Calculated properties

At the RPBE ΔSCF on r²SCAN+rVV10 geometries level, a surface Ru atom (bonded to 2 H and 9 Ru, and to O of the adsorbate; level with the adsorbate-free surface's top heavy atom) beside intact adsorbed SO2 on Ru(0001)-(1×1)-H with H in all fcc hollows (coverage 0.99 per nm²) (remark: a bond of the surface opens) shows an E$_B$(Ru 3d5/2) (E$_F$ = 0, calibrated to one experimental line) of 279.98 eV and a ΔE$_B$(Ru 3d5/2) relative to the substrate line of -0.02 eV.